an O vacancy near the interface of amorphous Al2O3 on amorphous SiO2, 2.1 Å into the amorphous Al2O3 from interface 1, at a site bonded to 3 Al
functional: r2SCAN meta-GGA
remark: one site in one model; a metastable level in HSE06; an unsure charge correction; a lower structure may be missing; the same calculation in HSE06 missed its lab check
+2/+1 CTL referenced to the VBM of amorphous Al2O3: 3.42 eV